Computed values

uncovered (0001) face of cobalt, N atom (in C2H6N; bonded to 2 C, and to 2 Co of the surface) of the adsorbed product of the step Ti(NMe2)4 → Ti(NMe2)3* + NMe2*, adsorbed at a surface density of 1.19 × 10¹⁴ per cm²
functional: r²SCAN+rVV10
remark: the product may have lower forms
d(N–C): 1.46 Å
distance from N to the nearest surface Co atom: 2.01 Å
maximum N–Co bond distance to the substrate: 2.02 Å
Δz above the uppermost heavy atom of the adsorbate-free surface: 1.7 Å

θ-Al2O3 (C2/m), interstitial H, net spin 0 μB at charge +1 and 1 μB at charge 0
functional: DD-r²SCAN
remark: one charge is never the lowest (negative U)
mass-weighted structural difference ΔQ = (Σ mi ΔR_i²)^½ between charge states +1 and 0: 1.93 amu^½ Å
peak atomic displacement for the +1/0 charge-state pair: 0.58 Å

uncovered (110) face of molybdenum, surface Mo atom (bonded to 10 Mo, and to Cl of the adsorbate; level with the adsorbate-free surface's top heavy atom; one of 6 alike) beside reacted WOCl4 (split into Cl3OW (on Mo) and Cl (on Mo)), adsorbed at a surface density of 0.89 × 10¹⁴ per cm²
functional: RPBE ΔSCF on r²SCAN+rVV10 geometries
remark: its lab check passed, but had no case like this; other products may be lower
Mo 3d5/2 binding energy (referenced to the Fermi level, calibrated to one measured line): 227.71 eV
Mo 3d5/2 binding energy shift relative to the substrate peak: -0.19 eV

a-In-Ga-O (cation ratio In:Ga = 3:1), In atom (bonded to 5 O; 3.00 Å from the defect) at interstitial H (charge -1; as a hydroxyl; nearest metals Ga at 2.3 Å, Ga at 2.4 Å, In at 2.8 Å, In at 3.0 Å and In at 3.1 Å)
functional: r²SCAN
remark: such values missed their lab check, which had only other elements; a learned potential made the glass; it may ionize in a larger cell; metals trap two of the electrons, and in HSE06 such forms are almost never as stable as charge +1
C_Q(¹¹⁵In): 171 MHz
quadrupolar asymmetry parameter ηQ: 0.71

monoclinic ZrO2 (P21/c), Se on O's site, on the O site with 3 Zr neighbours at a mean 2.09 Å, net spin 0 μB at charge +8 and 1 μB at charge +7
functional: HSE06
remark: it has rearranged away from the named sites; one charge is never the lowest (negative U); an unsure charge correction; the host also self-traps holes; such barriers missed their lab check, and real ones can be far lower
height of the crossing point above the initial-state minimum in the configuration coordinate diagram, hole capture at q = +7: 0.13 eV
Marcus barrier for hole capture in charge state +7: 0.09 eV

amorphous In-Ga-Zn-O (In:Ga:Zn = 1:3:2), Ga atom (bonded to 5 O; 3.38 Å from the defect) at an O vacancy holding one H (charge -1; as H on metal; the missing O was bonded to 2 In, 1 Ga and 1 Zn; nearest metals Ga at 2.1 Å, In at 2.2 Å, Zn at 2.2 Å, In at 2.4 Å and Zn at 3.2 Å)
functional: HSE06 on r²SCAN geometries
remark: such values missed their lab check; a learned potential made the glass; it may ionize in a larger cell; metals trap two of the electrons, and in HSE06 such forms are almost never as stable as charge +1
C_Q (e²qQ/h) of ⁷¹Ga: 13.1 MHz

surface formed by adsorbing HF on bare rutile GeO2(110) at an areal density of 3.7 nm⁻², removal of one surface atom as H2O(g), 1.07 nm² supercell
functional: rev-vdW-DF2//r²SCAN+rVV10
remark: not checked against measurements; an upper bound; sensitive to the slab's thickness
removal energy of the most easily removed site found, with surface species providing any ligands: 3.07 eV

F⁻-induced Si–Si bond scission in the silicon model cluster SiH(SiH3)2–SiH3 in water, 6 extra explicit H2O, [etchant] = 1 M, direct route, no adduct
functional: PBE0-D3(BJ)/SMD//B3LYP-D4
remark: this method missed its lab check
Δ‡G at 25 °C (greatest increase from the reactants or any preceding local minimum): 123.3 kJ/mol
log10 k (Eyring, per bond, k in s⁻¹, 25 °C, 1 M etchant): -8.8

a-Ga-Zn-O (cation ratio Ga:Zn = 1:1), O atom (bonded to 1 Ga and 3 Zn; 2.69 Å from the defect) at interstitial H (charge -1; as H on metal; nearest metals Zn at 1.7 Å, Zn at 1.7 Å, Ga at 3.1 Å, Ga at 3.2 Å and Ga at 3.4 Å)
functional: r²SCAN
remark: such values missed their lab check; a learned potential made the glass; usually not the lowest form at this charge
oxygen-17 quadrupolar coupling C_Q: 3.15 MHz
quadrupolar asymmetry parameter ηQ: 0.78

a-Ga-Zn-O (cation ratio Ga:Zn = 1:5), O atom (bonded to 1 Ga and 2 Zn; 2.79 Å from the defect) at an O vacancy (charge 0; the missing O was bonded to 4 Zn; nearest metals Zn at 1.5 Å, Zn at 1.8 Å, Zn at 1.9 Å, Zn at 2.5 Å and Zn at 3.3 Å)
functional: LAK on r²SCAN geometries
remark: such values missed their lab check; a learned potential made the glass
oxygen-17 quadrupolar coupling C_Q: 5.31 MHz

Al(100) surface carrying 18.9 adsorbed nitrogen atoms per nm², with no termination before adsorption, 1.27 nm² supercell
functional: RPBE//r²SCAN+rVV10
remark: a rebuilt layer, which a real surface needn't reach; r2SCAN+rVV10 missed its lab check on level shifts
electronic work function: 3.07 eV
Φ(modified) − Φ(unmodified): -1.17 eV

amorphous In-Ga-Zn-O (In:Ga:Zn = 3:2:1), O atom (bonded to 2 In, 1 Ga and 1 Zn at 1.94 to 2.53 Å), defect-free, melt-quenched sample 7
functional: r²SCAN
remark: such values missed their lab check; a learned potential made the glass
oxygen-17 quadrupolar coupling C_Q: 3.22 MHz
quadrupolar asymmetry parameter ηQ: 0.49

the gas-phase dissociative electron attachment e⁻ + VCp(OH) → VCp + OH⁻
functional: CCSD(T)//ωB97X-D3(BJ)
remark: not checked against measurements
thermodynamic threshold energy at 0 K: 3.76 eV

clean rutile TiO2(110), O atom (in C5HF6O2; bonded to C, and to Ti of the surface; one of 2 alike) of reacted hexafluoroacetylacetone (enol) (split into C5HF6O2 (on Ti) and H (on O)), adsorbed at a surface density of 0.87 × 10¹⁴ per cm²
functional: r²SCAN+rVV10
remark: other products may be lower
d(O–C): 1.26 Å
O–Ti bond length to the surface: 2.04 Å
Δz above the uppermost heavy atom of the adsorbate-free surface: 0.8 Å

amorphous In-Ga-Zn-O (In:Ga:Zn = 1:4:1), Zn atom (bonded to 4 O; 3.25 Å from the defect) at interstitial H (charge +1; as a hydroxyl; nearest metals Ga at 2.4 Å, Ga at 2.4 Å, Ga at 2.7 Å, In at 3.1 Å and Ga at 3.1 Å)
functional: HSE06 on r²SCAN geometries
remark: such values missed their lab check; a learned potential made the glass
C_Q(⁶⁷Zn): 20.9 MHz

Hf (No. 194), vacancy-mediated migration of Au, substituting for Hf, as a complex with a vacant Hf site
functional: r²SCAN
remark: this method missed its lab check on differences between solutes
intrinsic diffusion activation energy (equilibrium vacancies): 3.20 eV
activation energy of diffusion at a fixed vacancy concentration: 0.68 eV

OZn, Zn-N pair (Zn_i–N_O), charge +1, C1 symmetry, local vibrational mode: the 3rd highest of 3 found about its light atoms, mostly of atoms other than the defect's N, in a phonon gap
functional: r²SCAN
mode KE fraction on one Zn (1.93 Å from defect N): 0.17
mode KE fraction on one Zn (1.98 Å from defect N): 0.13
mode KE fraction on one Zn (2.04 Å from defect N): 0.12
mode KE fraction on one Zn (2.02 Å from defect N): 0.05
mode KE fraction on one Zn (1.96 Å from defect N): 0.03

Si40C44H60 model of a-SiC:H at 42 at% H, reaction Si-CH3 + H2S → Si-SH + CH4 of one molecule with one Si-CH3 bond, 1.89 Å bond (low-product choice), Si attacked with 4 C neighbours, leaving C with 3 H and 1 Si neighbours at 104°, 109° and 122° to the bond
functional: r²SCAN+rVV10
remark: this method missed its lab check on reaction energies; the glass is a bond-switching model
reaction free energy (25 °C, 1 bar of each gas, by-product in the gas phase): -0.84 eV
reaction free energy (400 °C, 1 bar of each gas, by-product in the gas phase): -0.79 eV
reaction free energy (900 °C, 1 bar of each gas, by-product in the gas phase): -0.70 eV

Sr substituting for Hf paired with an O vacancy at the 180° domain wall on (100) in polar orthorhombic (Pca2₁) Hf0.5Zr0.5O2, wall reversing the tetragonal pattern but preserving polar-layer alignment, cations ordered in alternating c planes, one defect pair per 51 Å² of wall, overall charge 0, nonpolar parent-cell positions (0, 0, 0) and (0.25, -0.25, 0.25), oxygen site with 3-fold coordination
functional: LDA on r²SCAN+rVV10 geometries
remark: not checked against measurements
energy difference between the two domains (absolute value): 0.005 eV

(101)-oriented alpha-cristobalite SiO2 with a silanol number of 4.9 OH/nm2 (all single silanols), reaction O-SnMe3* + H2O → O-SnMe2(OH)* + CH4 (co-reactant's ligand exchange; following O-H* + SnMe4 → O-SnMe3* + CH4; the grafted Sn is bonded to one O of the surface), cell area 1.63 nm²
functional: HSE06-D3(BJ)//r²SCAN+rVV10
E_LUMO of the reacted slab vs. vacuum (any gas-phase product removed): -1.17 eV

zinc blende GaN with Li on 12.5% of the cation sites and Ta on 12.5% of the cation sites, stress-free, one quasi-random Ga36Li6Ta6N48 cell
functional: r²SCAN+rVV10
V per cation: 23.38 Å^3

gaseous HfHF2, name: difluorohydridohafnium
functional: G0W0@ωB97X-D3(BJ)//ωB97X-D3(BJ)
remark: not checked against measurements
EB of occupied level 7 (numbered from the HOMO, degenerate levels grouped): 35.5 eV
EB of occupied level 8 (numbered from the HOMO, degenerate levels grouped): 36.2 eV

wurtzite GaN alloyed with Ca and Sn at 4.17% and 4.17% of the cation sites, respectively, σ = 0, monodomain, single SQS configuration, Ga44Ca2Sn2N48
functional: LDA
remark: the same calculation in r2SCAN+rVV10 missed its lab check
piezoelectric strain constant d33: 3.5 pm/V
piezoelectric strain constant d31: -1.8 pm/V
piezoelectric strain constant d15: -3.9 pm/V
substrate-clamped piezoelectric response d33,f along c: 2.48 pm/V

a-InGaZnO4 (low density, 5.24 g/cc), In atom (with a share of the trapped electrons; neighbours O at 2.07, 2.13 and 2.21 Å; nearest metal In at 2.84 Å; 1.78 Å from the defect) at an O vacancy with one H 4.2 Å away (charge -1; as H on metal; the missing O was bonded to 2 In and 1 Zn; the metals nearest to the vacant site are In at 1.6 Å, In at 1.8 Å, Zn at 2.2 Å, Zn at 2.6 Å and In at 3.4 Å)
functional: HSE06 on r²SCAN geometries
remark: such values missed their lab check, which had only other elements; a learned potential made the glass; metals trap two of the electrons, and in HSE06 such forms are almost never as stable as charge +1
C_Q(¹¹⁵In): 214 MHz
quadrupolar asymmetry parameter ηQ: 0.78